Task: estimate the r2SCAN+rVV10, averaged at 300 K result for LiBa2AgAs2 (lithium barium silver arsenide) (space group P-6m2, no. 187).
Answer: avg. mh* 0.28 m₀

Q: What does r2SCAN, averaged at 300 K give for Sc3Ga5O12 (scandium gallium oxide) (space group Pc, no. 7)?
A: The avg. mh* is 7.31 m₀.

Task: estimate the PBE, averaged at 300 K result for Cu2MgTe2 (copper magnesium telluride) (space group P-3m1, no. 164).
Answer: avg. mh* 1.05 m₀

Q: What does a calculation of effective masses (r2SCAN on HSE06+D3's structure, without spin-orbit coupling) give for ZnIn2S4 (zinc indium sulfide) (space group R3m, no. 160)?
A: The avg. mh* is 0.83 m₀, the m*_DOS,e is 0.18 m₀, the m*e along the lightest axis is 0.18 m₀, the maximum directional electron effective mass is 0.20 m₀, the splitting between the lowest and next conduction bands at the conduction band minimum is 0.58 eV and the hole density-of-states effective mass is 2.23 m₀.

Task: estimate the r2SCAN, averaged at 300 K result for CaGa2SiO6 (space group P-1, no. 2).
Answer: avg. mh* 4.10 m₀

Task: estimate the r2SCAN+rVV10, averaged at 300 K result for defect chalcopyrite CdIn2Se4 (space group I-4, no. 82).
Answer: avg. mh* 0.77 m₀

Q: What does r2SCAN+rVV10, averaged at 300 K give for Sn4Se3I2 (space group P-3m1, no. 164)?
A: The avg. mh* is 0.12 m₀.

Task: estimate the r2SCAN, averaged at 300 K result for K2Se3 (space group Cmc21).
Answer: avg. mh* 2.13 m₀

Task: estimate the r2SCAN, averaged at 300 K result for Rb2AsP2 (space group Fmmm).
Answer: avg. mh* 0.84 m₀

Task: estimate the r2SCAN+rVV10, averaged at 300 K result for CuInGeSe4 (space group I-4).
Answer: avg. mh* 0.84 m₀

Q: What does r2SCAN, averaged at 300 K give for Cd2SiS4 (space group I-4, no. 82)?
A: The avg. mh* is 1.15 m₀.

Task: estimate the r2SCAN+rVV10, averaged at 300 K result for Ba3Pb5S8 (barium lead sulfide) (space group Pmm2, no. 25).
Answer: avg. mh* 0.54 m₀

Q: What does r2SCAN, averaged at 300 K give for BaCdO2 (barium cadmium oxide) (space group Cmcm, no. 63)?
A: The avg. mh* is 1.45 m₀.

Q: What does r2SCAN, averaged at 300 K give for Cs3Ag2Pb2Cl9 (cesium silver lead chloride) (space group Cmce, no. 64)?
A: The avg. mh* is 0.56 m₀.

Task: estimate the r2SCAN+rVV10, averaged at 300 K result for Cd7In2Te10 (cadmium indium telluride) (space group C2, no. 5).
Answer: avg. mh* 0.73 m₀

Q: What does r2SCAN+rVV10, averaged at 300 K give for HgPSe2S (space group P-1)?
A: The avg. mh* is 0.81 m₀.

Task: estimate the r2SCAN, averaged at 300 K result for Sr2Mg2CuP3 (strontium magnesium copper phosphide) (space group P6_3/mmc, no. 194).
Answer: avg. mh* 0.451 m₀

Task: estimate the r2SCAN+rVV10, averaged at 300 K result for CaAl2Si2-type BaCd2As2.
Answer: avg. mh* 0.36 m₀

Task: estimate the r2SCAN+rVV10, averaged at 300 K result for BaCS3 (space group R3m, no. 160).
Answer: avg. mh* 0.72 m₀

Q: What does r2SCAN+rVV10, averaged at 300 K give for Li4CuCl5 (lithium copper chloride) (space group R3m, no. 160)?
A: The avg. mh* is 2.45 m₀.

Task: estimate the r2SCAN, averaged at 300 K result for CaPbS2 (calcium lead sulfide) (space group P4/mmm, no. 123).
Answer: avg. mh* 0.14 m₀

Task: estimate the r2SCAN, averaged at 300 K result for tetragonal PbTiO3 (space group P4mm).
Answer: avg. mh* 0.57 m₀

Q: What does a calculation of effective masses (r2SCAN on HSE06+D3's structure, without spin-orbit coupling) give for WMo2Te6 (tungsten molybdenum telluride) (space group Cm, no. 8)?
A: The avg. mh* is 1.55 m₀, the m*_DOS,e is 1.47 m₀, the m*e along the lightest axis is 0.39 m₀, the maximum directional electron effective mass is 0.50 m₀, the splitting between the lowest and next conduction bands at the conduction band minimum is 0.68 eV and the hole density-of-states effective mass is 2.13 m₀.

Q: What does r2SCAN, averaged at 300 K give for Tl4GeO4 (space group I4_1/a, no. 88)?
A: The avg. mh* is 1.30 m₀.

Q: What does r2SCAN+rVV10, averaged at 300 K give for AgInTeS (space group I2_12_12_1, no. 24)?
A: The avg. mh* is 0.98 m₀.

Q: What does a calculation of effective masses (r2SCAN on HSE06's structure, without spin-orbit coupling) give for BiTaO4 (bismuth tantalum oxide) (space group C2/c, no. 15)?
A: The avg. mh* is 0.83 m₀, the m*_DOS,e is 2.703 m₀, the m*e along the lightest axis is 0.95 m₀, the maximum directional electron effective mass is 2.397 m₀, the splitting between the lowest and next conduction bands at the conduction band minimum is 0.18 eV and the hole density-of-states effective mass is 1.488 m₀.

Task: estimate the r2SCAN+rVV10, averaged at 300 K result for LuCuTe2 (lutetium copper telluride) (space group P2_1/m, no. 11).
Answer: avg. mh* 0.34 m₀

Q: What does r2SCAN+rVV10, averaged at 300 K give for AgHg2AsI2 (space group I-42d)?
A: The avg. mh* is 0.88 m₀.

Task: estimate the r2SCAN+D4, averaged at 300 K result for CdSb2S3I2 (space group C2/m, no. 12).
Answer: avg. mh* 0.79 m₀

Task: estimate the r2SCAN+rVV10, averaged at 300 K result for Ba2Cd2As3 (barium cadmium arsenide) (space group C2/m, no. 12).
Answer: avg. mh* 0.42 m₀

Q: What does a calculation of effective masses (r2SCAN on HSE06+D3's structure, without spin-orbit coupling) give for BaCuScTe3 (barium copper scandium telluride) (space group Cmcm, no. 63)?
A: The avg. mh* is 0.34 m₀, the m*_DOS,e is 0.69 m₀, the m*e along the lightest axis is 0.32 m₀, the maximum directional electron effective mass is 1.06 m₀, the splitting between the lowest and next conduction bands at the conduction band minimum is 0.48 eV and the hole density-of-states effective mass is 0.38 m₀.

Q: What does r2SCAN, averaged at 300 K give for Sr2Mn2CuAs3 (space group P63/mmc)?
A: The avg. mh* is 0.34 m₀.